With r2SCAN+D3(BJ)-ATM, we obtain for NaAgNb6O16 (C2, No. 5) (remark: doubtful: it includes the strain energy of another functional's geometry) a mixing enthalpy with respect to C2/c AgNb3O8 and C2/c NaNb3O8 of 0.869 meV atom⁻¹.